Within PET-OMat-S+D3(BJ) (machine-learned potential), the (110) surface of chalcopyrite MgSiN2 [I-42d] (6.5 Å film) is found to have a surface energy per unit area of 2.51 J/m^2.
Within PBEsol, a Cu2Sb-type manganese aluminum germanide(1 0 0) slab [P4/nmm, tetragonal] (film thickness 3.8 Å) is found to have a surface energy per unit area of 1.65 J/m^2.
Within PBE, the (110) surface of Fe2CoPd [P4/mmm] (7.8 Å film) is found to have a surface energy per unit area of 1.99 J/m^2.
Within optB88-vdW, a Ga2NP(11-20) slab [P3m1, trigonal] (film thickness 3.6 Å) (remark: doubtful: it includes the strain energy of another functional's geometry) is found to have a surface energy per unit area of 0.47 J/m^2.
The (100) surface of BaAl4 [I4/mmm] (4.6 Å film) was studied in PET-OMAD-S (machine-learned potential), where its surface energy per unit area equals 0.81 J/m^2.
Within PBE, an AgCuGeSe3(0 1 0) slab [Cm, monoclinic] (film thickness 8.2 Å) is found to have a surface energy per unit area of 0.20 J/m^2.
an YNiAl(10-10) slab [P-62m, hexagonal] (film thickness 18.1 Å) was studied in PBE, where its surface energy per unit area equals 1.48 J/m^2.
a TiCuAl(11-20) slab [P3m1, trigonal] (film thickness 4.2 Å) was studied in LDA (remark: doubtful: it includes the strain energy of another functional's geometry), where its surface energy per unit area equals 1.93 J/m^2.
Within PBE, the (100) surface of PtNiGeSi [Pmn21] (5.3 Å film) (remark: doubtful: it includes the strain energy of another functional's geometry) is found to have a surface energy per unit area of 1.50 J/m^2.
a B2 TiZn(1 1 0) slab [Pm-3m, cubic] (film thickness 13.1 Å) was studied in LDA (remark: doubtful: it includes the strain energy of another functional's geometry), where its surface energy per unit area equals 2.26 J/m^2.
Within PET-OMat-S (machine-learned potential), a Na3Pb2(1 1 0) slab [C2/m, monoclinic] (film thickness 15.2 Å) is found to have a surface energy per unit area of 0.27 J/m^2.
Within PBEsol+D3(BJ), a GeSiO4(1 0 0) slab [Cmmm, orthorhombic] (film thickness 12.3 Å) (remark: doubtful: it includes the strain energy of another functional's geometry) is found to have a surface energy per unit area of 1.78 J/m^2.